Calculated properties

DFT (r2SCAN) predicts that a normal Si–O bond near the SiO$_{2}$/SiC interface on the polar faces of the 4H polytype (1.7 Å into the amorphous SiO2 from interface 1, the Si face, (0001), of 4H-SiC against SiO2, total charge 0, reaction: among the atoms of Si-O + HF, a step that breaks F-H and forms Si-F and O-H) (remark: one path at one site in one model; a more direct path may be much lower; not checked against measurements) has a forward barrier of 1.08 eV and a reverse barrier of 0.18 eV.